Within DFT-PBEsol, Ag8InSn2 [C2/m] is found to have a ΔE_f of -0.03 eV/atom.